Simulation summary

Compound	System	Method	Remark	Result
amorphous SiO₂ with 4.1×10¹⁴ OH/cm²	reaction [C8H11O2Si]* + Mo(CO)6 → [C8H11O2Si]Mo(CO)5* + CO at a full inhibitor layer of trimethoxy(phenyl)silane (bound by SiPh(OMe)3 + H* → SiC8H11O2* + CH4O; 2.1 per nm²), 1.45 nm² slab cell, gas phase at 10 Pa	transition-state theory on rev-vdW-DF2//r2SCAN+rVV10	not checked against measurements; one patch of a glass that a learned potential made; the slab has a lower form; with estimated vibrations	Arrhenius activation energy of the reaction from the adsorbed state at 250 °C 1.27 eV; lg(k/s⁻¹) for the reaction starting from the adsorbed state, 250 °C 0.8; log10(k_rev/s⁻¹) at 250 °C 8.7; Ea,des of the gaseous product at 250 °C (Arrhenius) 0.11 eV; log10 of the desorption rate constant of the gaseous product in s⁻¹ at 250 °C 12.5; log10 of the reactive uptake coefficient at 250 °C -11.6
Pt(111) (clean surface)	reaction butanal → C4H7O* + H* (by C-H scission), 1.07 nm² slab cell, gas phase at 10 Pa	transition-state theory on optB88-vdW//r2SCAN+rVV10	r2SCAN+rVV10 missed its lab check on sticking probabilities; its electronic state is in doubt	Arrhenius activation energy of the reaction from the adsorbed state at 250 °C 0.11 eV; lg(k/s⁻¹) for the reaction starting from the adsorbed state, 250 °C 11.4; log10(k_rev/s⁻¹) at 250 °C 2.7; log10 of the reactive uptake coefficient at 250 °C -0.8
W(110) (clean surface)	reaction HfCp(NMe2)3 → C11H22HfN3* + H* (by C-H scission; HfCp(NMe2)3 = (cyclopentadienyl)tris(dimethylamido)hafnium) at a full inhibitor layer of trimethylamine (bound by NMe3 → C3H8N* + ½ H2; 3.4 per nm²), less one molecule per cell,, 1.48 nm² slab cell, gas phase at 10 Pa	transition-state theory on optB88-vdW//r2SCAN+rVV10	not checked against measurements; with estimated vibrations	Arrhenius activation energy of the reaction from the adsorbed state at 250 °C 0.88 eV; lg(k/s⁻¹) for the reaction starting from the adsorbed state, 250 °C -0.2; log10(k_rev/s⁻¹) at 250 °C 6.4; log10 of the reactive uptake coefficient at 250 °C -8.7
Cu(111) (clean surface)	reaction HfCp(NMe2)3 → C11H22HfN3* + H* (by C-H scission; HfCp(NMe2)3 = (cyclopentadienyl)tris(dimethylamido)hafnium) at a full inhibitor layer of CF3COOH (bound by CF3COOH → C2O2F3* + ½ H2; 6.1 per nm²), less one molecule per cell,, 1.48 nm² slab cell, gas phase at 10 Pa	transition-state theory on optB88-vdW//r2SCAN+rVV10	not checked against measurements; an unconfirmed saddle; the adsorbed precursor is ionized, so this holds only at about one per cell; the inhibitors move aside, over an unknown barrier; with estimated vibrations	Arrhenius activation energy of the reaction from the adsorbed state at 250 °C 0.79 eV; lg(k/s⁻¹) for the reaction starting from the adsorbed state, 250 °C 5.1
Ru(0001) (clean surface)	reaction Ru(EtCp)2 → C14H17Ru* + H* (by C-H scission; Ru(EtCp)2 = bis(ethylcyclopentadienyl)ruthenium) at a full inhibitor layer of 2,2,6,6-tetramethyl-3,5-heptanedione (enol) (bound by Hthd → C11H19O2* + ½ H2; 1.9 per nm²), less one molecule per cell,, 1.57 nm² slab cell, gas phase at 10 Pa	transition-state theory on rev-vdW-DF2//r2SCAN+rVV10	not checked against measurements; the inhibitors move aside, over an unknown barrier; with estimated vibrations	Arrhenius activation energy of the reaction from the adsorbed state at 250 °C 0.86 eV; lg(k/s⁻¹) for the reaction starting from the adsorbed state, 250 °C 4.8; log10(k_rev/s⁻¹) at 250 °C 6.7; log10 of the reactive uptake coefficient at 250 °C -1.7
clean TiN(100)	reaction [C4H7O]* + Mo(PhEt)2 → [C4H7O]Mo(PhEt)* + PhEt (Mo(PhEt)2 = bis(ethylbenzene)molybdenum) at a full inhibitor layer of butanal (bound by butanal → C4H7O* + ½ H2; 5.6 per nm²), less one molecule per cell,, 1.78 nm² slab cell, gas phase at 10 Pa	transition-state theory on rev-vdW-DF2//r2SCAN+rVV10	not checked against measurements; from a constrained structure, not a true saddle; the true top may be higher; with estimated vibrations	Arrhenius activation energy of the reaction from the adsorbed state at 250 °C 1.45 eV; lg(k/s⁻¹) for the reaction starting from the adsorbed state, 250 °C -1.1; log10 of the reactive uptake coefficient at 250 °C -16.1
amorphous Al2O3 with 7.2 OH per nm²	reaction CHO2* + H2 → HCOOH + H* at a full inhibitor layer of HCOOH (bound by HCOOH + OH* → CHO2* + H2O; 4.5 per nm²), 1.11 nm² cell, gas at 10 Pa	transition-state theory on optB88-vdW//r2SCAN+rVV10	r2SCAN+rVV10 missed its lab check on layers' densities and losses; one patch of a glass that a learned potential made; the slab has a lower form	Arrhenius activation energy of the reaction from the adsorbed state at 250 °C 1.47 eV; lg(k/s⁻¹) for the reaction starting from the adsorbed state, 250 °C -3.2; log10(k_rev/s⁻¹) at 250 °C 11.5; Ea,des of the gaseous product at 250 °C (Arrhenius) 0.99 eV; log10 of the desorption rate constant of the gaseous product in s⁻¹ at 250 °C 7.5; log10 of the reactive uptake coefficient at 250 °C -19.8
amorphous HfO₂ with 6.7×10¹⁴ OH/cm²	reaction Hf(NMe2)4 → HfC8H24N4(H)* (in which the surface's O-H bond parts, with what it took from the surface in brackets; Hf(NMe2)4 = tetrakis(dimethylamido)hafnium) at a full inhibitor layer of butylamine (bound by BuNH2 + OH* → C4H10N* + H2O; 4.2 per nm²), 1.19 nm² slab cell, gas phase at 10 Pa	transition-state theory on HSE06-D3(BJ)//r2SCAN+rVV10	not checked against measurements; an unconfirmed saddle; one patch of a glass that a learned potential made; with estimated vibrations	Arrhenius activation energy of the reaction from the adsorbed state at 250 °C 1.04 eV; lg(k/s⁻¹) for the reaction starting from the adsorbed state, 250 °C -0.1; log10 of the forward turnover frequency in s⁻¹ at 250 °C, neglecting the reverse reaction -12.0
Cu2O(100) with 5.6 bridging OH per nm² (a model of copper's native oxide)	reaction O-H* + Hf(NMe2)4 → O-Hf(NMe2)3* + HNMe2 (Hf(NMe2)4 = tetrakis(dimethylamido)hafnium) at a full inhibitor layer of bis(dimethylamino)dimethylsilane (bound by SiMe2(NMe2)2 + H* → SiC4H12N* + C2H7N; 1.4 per nm²), 1.43 nm² cell, gas at 10 Pa	transition-state theory on rev-vdW-DF2//r2SCAN+rVV10	not checked against measurements; an unconfirmed saddle; with estimated vibrations	Arrhenius activation energy of the reaction from the adsorbed state at 250 °C 0.67 eV; lg(k/s⁻¹) for the reaction starting from the adsorbed state, 250 °C 3.5; log10(k_rev/s⁻¹) at 250 °C 3.1; log10 of the reactive uptake coefficient at 250 °C -9.6
amorphous Si3N4 with 4.3 NH2 and 4.3 NH per nm²	reaction [C5H7O2]* + Ru(chd)(CO)3 → [C5H7O2]Ru(chd)(CO)2* + CO (Ru(chd)(CO)3 = tricarbonyl(1,3-cyclohexadiene)ruthenium) at a full inhibitor layer of acetylacetone (enol) (bound by Hacac + NH2* → C5H7O2* + NH3; 3.4 per nm²), less one molecule per cell,, 1.16 nm² cell, gas at 10 Pa	transition-state theory on HSE06-D3(BJ)//r2SCAN+rVV10	not checked against measurements; a lower path may exist; from a constrained structure, not a true saddle; its edge-sharing tetrahedra may be unusually reactive; one patch of a glass that a learned potential made; the slab has a lower form; with estimated vibrations	Arrhenius activation energy of the reaction from the adsorbed state at 250 °C 1.98 eV; lg(k/s⁻¹) for the reaction starting from the adsorbed state, 250 °C -5.6; log10(k_rev/s⁻¹) at 250 °C 8.2; log10 of the reactive uptake coefficient at 250 °C -17.4
Mo(110) (clean surface)	reaction [O]* + Ru(tmm)(CO)3 → [O]Ru(tmm)(CO)2* + CO (Ru(tmm)(CO)3 = tricarbonyl(trimethylenemethane)ruthenium) at a full inhibitor layer of acetic acid (bound by AcOH → C2H3O* + O* + ½ H2; 3.9 per nm²), less one molecule per cell,, 1.54 nm² slab cell, gas phase at 10 Pa	transition-state theory on rev-vdW-DF2//r2SCAN+rVV10	not checked against measurements; from a constrained structure, not a true saddle; the top may be a constrained point on the way into the layer; with estimated vibrations	Arrhenius activation energy of the reaction from the adsorbed state at 250 °C 0.75 eV; lg(k/s⁻¹) for the reaction starting from the adsorbed state, 250 °C 5.8; log10(k_rev/s⁻¹) at 250 °C 2.1; log10 of the forward turnover frequency in s⁻¹ at 250 °C, neglecting the reverse reaction -3.9
amorphous TiO₂ with 4.1×10¹⁴ OH/cm²	reaction O-H* + HfCl4 → O-HfCl3* + HCl at a full inhibitor layer of pyridine (bound by pyridine + H* → C5H6N*; 1.4 per nm²), less one molecule per cell,, 1.46 nm² slab cell, gas phase at 10 Pa	transition-state theory on r2SCAN+rVV10	not checked against measurements; one patch of a glass that a learned potential made; with estimated vibrations	Arrhenius activation energy of the reaction from the adsorbed state at 250 °C 1.30 eV; log₁₀ of the Arrhenius prefactor for the surface reaction starting from the adsorbed state, in s⁻¹, at 250 °C 13.1; lg(k/s⁻¹) for the reaction starting from the adsorbed state, 250 °C 0.6; log10(k_rev/s⁻¹) at 250 °C 10.9; Ea,des of the gaseous product at 250 °C (Arrhenius) 0.37 eV; log10 of the pre-exponential of the product desorption step in s⁻¹ at 250 °C 15.8